Computed values

Calculations on a (112) slab of LaPdAuGe<sub>2</sub> (P4/nmm) (outermost layer Pd, subsurface Ge) with r2SCAN yield an isotropic surface stress f (tensile positive) of 1.1 N/m.
With r²SCAN with HSE06 band edges, we obtain for C replacing P (C<sub>P</sub>) in Cu<sub>2</sub>P<sub>7</sub> (C2/m) (site 8j at 0.12 0.34 0.17) a charge-state transition level (0/-) referenced to the VBM of 0.04 eV and a charge-state transition level (0/-) under the CBM of 1.24 eV.
With r2SCAN, we obtain for Sn at infinite dilution in TaW<sub>7</sub> (P4/mmm) (remark: it replaces W; with a chemical potential of 0.0 eV for the replaced atom) an E<sub>sol</sub> relative to the pure solute element of 1.63 eV.
Calculations on a (01-12) slab of cadmium monosulfide (R3m) (outermost layer half a layer of Cd, subsurface S and, on the other side, outermost layer half a layer of Cd, subsurface S and S) with r²SCAN+rVV10 yield a mean surface excess energy per unit area of 0.75 J/m², an energy of occupied surface states above the valence band maximum of 1.04 eV and a mean surface stress (f<sub>xx</sub> + f<sub>yy</sub>)/2 (tension positive) of 0.0 N/m.